hexagonal W3Co2Al3 (P-62m, no. 189) by DFT (PBEsol) => atomic volume 14.1 A^3/atom